Calculated properties

Q: What does rev-vdW-DF2 give for SiCl4 adsorbed on Co-precovered (5.4 nm⁻²) Si-terminated CoSi2(111) (periodic surface cell of 1.12 square nanometres)?
A: The d(Cl_ads–Co_surf), shortest is 2.36 Å and the r_max(Cl–Si), adsorbate-internal bonds is 2.07 Å.